First-principles data

Within PBE+D3(BJ), a two-dimensional structure of hexagonal gallium telluride (1-layer) is found to have an ionization potential of 5.32 eV. Experiment gives GaTe (C2/m) an ionisation energy of 4.95 eV. the alpha-iron (001) surface (t_film = 15.6 Å) was studied in DFT-PBE, where its average DOS within approximately ±0.2 eV of the Fermi level equals 1.085 states/eV per atom, its spin polarisation of the electronic states near the Fermi level equals -1.93 % and its largest single-site spin moment (m_max) equals 2.922 μ_B. The point defect Fe(W) in bcc tungsten (1/32 substitution) was studied in DFT-PBEsol, where its unit-cell edge length a equals 3.146 angstrom, its average of the 8 shortest interatomic distances from the doping site equals 2.708 angstrom and its volumetric strain based on volume per atom equals -0.717 %. Within PBE+D3(BJ), the zinc blende ZnTe (110) surface (t_film = 10.9 Å) is found to have an electron affinity of 3.41 eV. In the lab, ZnTe (F-43m) shows an electron affinity of 3.5 eV (approximate value). Within DFT-PBEsol, the neutral point defect v(Mn) in La₂MnFeSi₂ (space group P4̄m2) (24-atom supercell, referenced to the pure elements) (remark: doubtful: it includes the strain energy of another functional's geometry) is found to have an E_form of 1.05 eV. Si2GeN4 (space group P21/m) was studied in DFT-PBEsol, where its mean atomic volume equals 11.1 Å³/atom. Within hybrid DFT (HSE06), the h-magnesium oxide (0001) surface (space group P6₃/mmc) (t_film = 10.6 Å) is found to have an ionization potential of 6.68 eV. When MgO (Fm-3m) is measured, the ionisation energy is 6.7 eV (MIES). BST50 (BaSrTi₂O₆) (space group I4mm) was studied in SevenNet-0 (machine-learned potential), where its mean atomic volume equals 13.0 Å³/atom. Within DFT-PBE, the AgCuNiSn (110) surface (space group F4̄3m) (t_film = 4.4 Å) is found to have an average DOS within approximately ±0.2 eV of the Fermi level of 0.623 states/eV per atom. Within DFT (LDA), KRbWCl₆ (space group F4̄3m) is found to have an average DOS within approximately ±0.4 eV of the Fermi level of 0.720 states/eV per atom. Within PBE+D3(BJ), a two-dimensional structure of indium antimonide (InSb) (space group P4/nmm) (2-layer slab) is found to have a cleaving energy of 0.86 J m-2. Within DFT-PBE, the MnVP₂ (010) surface (space group Pmn2₁) (t_film = 15.8 Å) (remark: doubtful: it includes the strain energy of another functional's geometry) is found to have an E_surf of 2.45 J m-2. the zinc blende mercury selenide (110) surface (t_film = 19.9 Å) was studied in DFT-PBEsol, where its theoretical electronic band gap equals 0.00 eV. As measured, bulk HgSe (F-43m) has a band gap of 0.0 eV (zero-gap material). The point defect Fe(Ti) in rhombohedral barium titanate (1-in-7 doping, with -3% equibiaxial strain parallel to (0001)) was studied in DFT-PBEsol, where its substitution energy equals 6.32 eV. the AgAl (112̄0) surface (space group P6̄m2) (t_film = 5.8 Å) was studied in WC (remark: doubtful), where its average DOS within approximately ±0.2 eV of the Fermi level equals 0.318 states/eV per atom. Within MACE-MPA-0 (machine-learned potential), CsRbSnI6 (space group F-43m) (remark: doubtful: the cell and its end members may not have kept one structure) is found to have an alloy formation enthalpy from the Fm3̄m parent compounds Cs₂SnI₆ and Rb₂SnI₆ of 0.261 meV atom⁻¹.